## Ag5Sn (space group #155)
DFT (LDA) results
volume: 17.0 A^3/atom

## InAlB2N4 (space group #6)
DFT (LDA) results
volume: 8.8 A^3/atom